DFT results

crystal	symmetry	system	functional	remark	electron affinity [eV]
Rb2NaRhF6	Fm-3m	(110) surface, 9.0 Å film	r²SCAN	-	3.46
Bi1 Lu1 O3(100) surface	Pnma	film 12.2 angstroms in thickness	r²SCAN	-	3.00
Pb2 Se1 Sn2 Te3(101̄0) surface	R3̄m	film 6.4 angstroms in thickness	HSE12	-	4.18
Ga4 S3 Te1	Cm	sheet, 2 ML	rVV10	doubtful	4.18
Ba2 S3 Sr1	-	(100) film, approximately 11 Å thick, {110} in cubic notation, with lead replacing the outermost barium	HSE	-	3.47
Br1 Cl5 Rb2 Ru1(100) surface	I4mm	film 3.5 angstroms in thickness	HSE	-	5.08
Hg1 In6 Te4(110) surface	P1̄	film 8.1 angstroms in thickness	GGA-PBEsol	-	4.03
In2 N4 Sc1 Y1(110) surface	P4mm	film 11.7 angstroms in thickness	r2SCAN+SOC	-	2.83
Ge2 O3	R3̄	sheet, 2 ML	mBEEF	-	2.42
Ba2CdZnO2S2	P3m1	(11-20) surface, 8.2 Å film	HISS	-	1.60
As5 Sc1 Y4(100) surface	I4/m	film 9.0 angstroms in thickness	HLE17	-	4.55
Ag2 B1 Ga1 O4(100) surface	I4̄	film 9.7 angstroms in thickness	r²SCAN	-	4.45
As5 La1 Y4(110) surface	C2/m	film 7.8 angstroms in thickness	GGA-PBEsol	-	3.67
Cl1 Er1 S1	Pmmn	sheet, 1 ML	r2SCAN+D3(BJ)	-	6.14
Al5 P2 Sb3(100) surface	I4̄m2	film 8.3 angstroms in thickness	r²SCAN	-	4.13
BaSrCdAs2	Cmc21	(100) surface, 9.0 Å film	r²SCAN	-	2.81
Ca1 Rb2 Se4 Sn2(100) surface	C2/m	film 7.7 angstroms in thickness	HSE	-	2.82
Fe1 La2 O6 Pd1(112̄0) surface	R3̄	film 8.5 angstroms in thickness	r2SCAN+rVV10	not the ground state	4.99
As1 Cr1 Te1(100) surface	Pca2₁	film 9.4 angstroms in thickness	SCAN+rVV10	-	4.88
Al2 La1 O6 Sc1(100) surface	Imm2	film 10.6 angstroms in thickness	LDA	doubtful: the cells may differ in a second way, such as a distortion that only some of them made, so their differences needn't come from the stated change	2.46
In3GaNAs3	Cm	(010) surface, 6.0 Å film	GGA-PBEsol	-	4.45
Al2 N1 P1(110) surface	Pmc2₁	film 12.0 angstroms in thickness	HSE	-	3.38
α-TeO₂(101) surface	P4₁2₁2	film 4.1 angstroms in thickness	TM	-	3.62
Cu2ZnSiS3Se	Cm	(010) surface, 3.7 Å film	r²SCAN	-	3.52